First-principles data

According to r2SCAN meta-GGA, Fr2MgF4 in I4/mmm has an electron effective mass m* of 0.38 m_e.
According to r2SCAN+rVV10, CClFY<sub>2</sub> in P3m1, No. 156 has an E(VB) − E(VB−1) of 0.00 eV.
According to r2SCAN meta-GGA, Mg<sub>2</sub>Si<sub>2</sub>Sr in I4/mmm, No. 139 has a computed energy gap of 0.0 eV.
At the HSE06 hybrid DFT level, melilite-type Be<sub>2</sub>GeO<sub>7</sub>Sm<sub>2</sub> (remark: 4f levels left out) shows a computed minimum direct band gap of 6.34 eV.
According to r2SCAN meta-GGA, Ca<sub>2</sub>SrZn<sub>3</sub> in P4/mmm, No. 123 has a mean Bader charge on strontium atoms of 1.22 e, a mean Bader charge on calcium atoms of 1.29 e and a mean Bader charge on zinc atoms of -1.27 e.
According to r2SCAN meta-GGA, Pt<sub>5</sub>RuSc<sub>6</sub> in Cmmm, No. 65 has a maximum ρλ over the transport axes of 12.0 ×10⁻¹⁶ Ω m².
According to r2SCAN meta-GGA, La2MgPd5 in I4mm has a spectral extent of optical hyperbolicity of 0.00 eV and a ⟨ε<sub>2</sub>^inter⟩ (800–2500 nm) of 32.
According to r2SCAN+U, MgNi<sub>2</sub>O<sub>4</sub> in I4<sub>1</sub>/a, No. 88 has a mean Bader charge on magnesium atoms of 1.75 e, a mean Bader charge on nickel atoms of 1.47 e and a mean Bader charge on oxygen atoms of -1.17 e.